{"compound": "smithsonite (ZnCO3)", "system": "In substitutional on Zn, 1-in-8 replacement", "method": "GGA-PBE", "calculated max. energy gap near E_F [eV]": 2.759, "calculated energy separation between the highest filled and lowest empty states [eV]": 0.000}